Calculations on AlIn3Sc2N6 (P2/m, monoclinic) with PET-OMat-S+D3(BJ) (machine-learned potential) yield a VRH shear modulus G of 110.4 GPa, a Hill-averaged Young's modulus of 275.9 GPa, a highest zone-center phonon frequency of the computed cell of 641.2 cm-1, an alloy formation enthalpy from the P2/m parent compounds Sc5AlN6 and In5AlN6 of 50.33 meV atom⁻¹, a Hill-averaged Poisson ratio of 0.250 and a longitudinal wave velocity of the polycrystalline aggregate of 7.115 km s⁻¹.

Calculations on the (010) face of Al6P2As3Sb (Cm, monoclinic) (18.2 Å slab) with PW91 (remark: doubtful: it includes the strain energy of another functional's geometry) yield an E_surf of 0.68 J/m².

Calculations on a neutral Sb vacancy (site 2 of 3) in BiSb3Te6 (Cm, monoclinic) (pure-element reservoirs, 30-atom supercell) with PBE yield a defect formation energy of 1.27 eV.

Calculations on the (11-20) face of ordered Si1.5Sn0.5C (P3m1, trigonal) (5.3 Å slab) with PBE yield an E_surf of 0.70 J/m².